- Ca3Ni2Sn4 (space group C2/m), (010) surface, 4.6 Å film: HSE density of states within about 0.2 eV of the Fermi level 0.525 states/eV per atom
- W$_5$As$_4$, (110) slab, about 14 Å thick, with Sb for the outermost As: r²SCAN density of states within about 0.2 eV of the Fermi level 0.473 states/eV per atom
- tetragonal LaSc$_2$In$_3$(110) surface (space group P4/mmm), 10.2 Å film: r²SCAN density of states within about 0.2 eV of the Fermi level 0.713 states/eV per atom
- HfV2B6 (space group P6/mmm), (10-10) surface, 4.6 Å film: r²SCAN density of states within about 0.2 eV of the Fermi level 0.473 states/eV per atom
- orthorhombic YScNi$_2$Zn (space group Imm2): HSE density of states within about 0.2 eV of the Fermi level 0.477 states/eV per atom
- NpPd2Ge2 (space group I4/mmm), (100) surface, 4.1 Å film: mBEEF density of states within about 0.2 eV of the Fermi level 1.419 states/eV per atom, spin polarisation near the Fermi level 54.99 %, largest spin moment on one atom 4.042 μB
- orthorhombic NbRu$_6$Al$_5$(001) surface (space group Immm), 19.1 Å film: SG4 density of states within about 0.2 eV of the Fermi level 0.733 states/eV per atom
- eta-AuSn$_4$ (space group Ccce): r²SCAN+rVV10+SOC density of states within about 0.2 eV of the Fermi level 0.413 states/eV per atom
- orthorhombic Nb$_2$Pd(100) surface (space group Fmmm), 3.6 Å film: vdW-DF2 density of states within about 0.2 eV of the Fermi level 1.314 states/eV per atom
- Sr2AuIn3 (space group Cm), (010) surface, 7.3 Å film: HSE density of states within about 0.2 eV of the Fermi level 0.599 states/eV per atom
- hexagonal TiCoAl(10$\bar{1}$0) surface (space group P6$_3$/mmc), 10.8 Å film: r²SCAN density of states within about 0.2 eV of the Fermi level 0.457 states/eV per atom
- hexagonal MgPt$_2$Ga (space group P6$_3$/mmc): HSE density of states within about 0.2 eV of the Fermi level 0.270 states/eV per atom
- tetragonal Sn$_5$BiSb$_4$ (space group I4/mmm): BLYP density of states within about 0.2 eV of the Fermi level 0.580 states/eV per atom
- hexagonal Ti$_3$In$_3$Al$_2$(10$\bar{1}$0) surface (space group P$\bar{6}$2m), 19.2 Å film: MS0 density of states within about 0.2 eV of the Fermi level 0.588 states/eV per atom
- Ag3Al7, (110) film, about 12 Å thick ({551} on the underlying cubic axes), with Sn for the outermost Al: GGA-PBEsol (remark: doubtful) density of states within about 0.2 eV of the Fermi level 0.338 states/eV per atom
- tetragonal Ag$_2$Cu$_3$ (space group P4/mmm): WC density of states within about 0.2 eV of the Fermi level 0.292 states/eV per atom
- CaAgGe2 (space group P21/m), (010) surface, 6.4 Å film: vdW-DF2 density of states within about 0.2 eV of the Fermi level 0.352 states/eV per atom
- MgAg$_3$Ga$_3$, (10$\bar{1}$1) slab, about 13 Å thick (on the ordered crystal's own axes): GGA-PBEsol (remark: doubtful) density of states within about 0.2 eV of the Fermi level 0.272 states/eV per atom
- monoclinic Sc$_2$Pd$_3$Au$_4$(100) surface (space group C2/m), 8.6 Å film: MGGAC density of states within about 0.2 eV of the Fermi level 0.556 states/eV per atom
- Pd$_6$Sn$_2$Si, (10$\bar{1}$0) slab, about 12 Å thick (on the ordered crystal's own axes): HSE density of states within about 0.2 eV of the Fermi level 0.239 states/eV per atom
- tetragonal SrMg$_2$Ag$_4$ (space group I4/mmm): GGA-PBEsol (remark: doubtful) density of states within about 0.2 eV of the Fermi level 0.336 states/eV per atom
- orthorhombic YCu$_2$Zn(100) surface (space group Pnma), 6.8 Å film: MVS density of states within about 0.2 eV of the Fermi level 0.507 states/eV per atom
- BaLa2Zn3 (space group P4/mmm): HISS density of states within about 0.2 eV of the Fermi level 0.599 states/eV per atom
- monoclinic Hf$_2$Te(100) surface (space group C2/m), 7.5 Å film: HSE density of states within about 0.2 eV of the Fermi level 0.504 states/eV per atom
- tetragonal CoPtCu(100) surface (space group I4mm), 4.0 Å film: LDA density of states within about 0.2 eV of the Fermi level 1.246 states/eV per atom, spin polarisation near the Fermi level -53.10 %, largest spin moment on one atom 1.887 μB
- cubic HfPo(001) surface (space group Fm$\bar{3}$m), 11.9 Å film: GAM density of states within about 0.2 eV of the Fermi level 0.940 states/eV per atom
- monoclinic CuTe$_2$Se$_2$ (space group C2/c): HSE density of states within about 0.2 eV of the Fermi level 0.297 states/eV per atom
- YMn2Si2(100) (space group I4/mmm, no. 139), 7.7 Å film: vdW-DF-C09 density of states within about 0.2 eV of the Fermi level 0.666 states/eV per atom, spin polarisation near the Fermi level -22.26 %, largest spin moment on one atom 2.774 μB
- monoclinic WInO$_4$(001) surface (space group P2$_1$/c), 8.0 Å film: HSE density of states within about 0.2 eV of the Fermi level 0.196 states/eV per atom
- Sc3Sn (space group Pm-3m), (111) surface, 7.7 Å film: LDA density of states within about 0.2 eV of the Fermi level 1.766 states/eV per atom
- orthorhombic BaInAs(001) surface (space group Pnma), 9.5 Å film: GGA-PBEsol density of states within about 0.2 eV of the Fermi level 0.222 states/eV per atom
- Fe$_3$CoNi, (11$\bar{2}$0) slab, about 7 Å thick, with Mn for the outermost Fe: WC density of states within about 0.2 eV of the Fermi level 0.942 states/eV per atom, spin polarisation near the Fermi level -57.17 %, largest spin moment on one atom 3.937 μB